Computed values

compound & space group & case & theory & remark & result & measured \\
\hline
tetragonal FeMn2Ti3 & #123 & -1.5% (001) biaxial strain & GGA-PBEsol & doubtful & spin polarization P close to the Fermi level -23.11 % & - \\
rhombohedral ordered CaS0.5Te0.5 & #160 & - & mBEEF & - & ΔEf -1.83 eV per atom & - \\
tetragonal GaHf4Si & #97 & - & GGA-PBEsol & - & density of states within about 0.2 eV of the Fermi energy 0.715 states/eV per atom; shear modulus (VRH average) 87.50 GPa; Young's modulus (Voigt–Reuss–Hill average) 216.4 GPa; c11 226.8 GPa; c12 90.88 GPa; c13 84.58 GPa & - \\
monoclinic AlLaSe2 & #11 & - & GGA-PBEsol & - & transverse acoustic velocity vT in polycrystalline form 2.635 km/s; ΘD (elastic) 304.0 K & - \\
orthorhombic ordered In0.5Ga0.5P0.5As0.5 & #25 & - & r²SCAN & - & frequency of the lowest Γ-point optical mode (negative values denote imaginary frequencies) 74.61 1/cm; orientation-averaged phonon thermal conductivity at room temperature 29.00 W/(m K); κl,avg (300 K, no isotope scattering) 29.26 W/(m K) & - \\
LaRh & P21/m & - & GGA-PBEsol & - & average volume per atom 22.6 Å³/atom & - \\
orthorhombic PbCa2Sb2 & #71 & - & BEEF-vdW & - & density of states within about 0.2 eV of the Fermi energy 0.403 states/eV per atom & - \\
CuNiGe3O8 & Cm & -2.25% biaxial strain in the (100) plane, other dimensions held & GGA-PBEsol & - & frequency of the lowest Γ-point optical mode (negative values denote imaginary frequencies) 153.1 1/cm & - \\
HfSe2 & Pnma & - & HISS & - & theoretical band gap Eg 1.24 eV & HfSe2 (1T): band gap 1.1 eV (indirect) \\
tetragonal LuGe2NbO8 & #82 & - & r²SCAN & - & average volume per atom 10.4 Å³/atom & - \\
delafossite CuScO2 & #166 & -2.4% uniaxial deformation along [0001] & rigid-ion Morse (force field) & - & strain energy per atom 11.31 meV/atom; uniaxial tensile stress (negative in compression) -11.92 GPa & - \\
Zn5OSe4 & I-4m2 & - & GGA-PBEsol & - & average volume per atom 19.7 Å³/atom & - \\